First-principles data

Task: estimate the r²SCAN result for K2LiMn3F12 in C2/m.
Answer: largest atomic spin magnetic moment 3.740 μ_B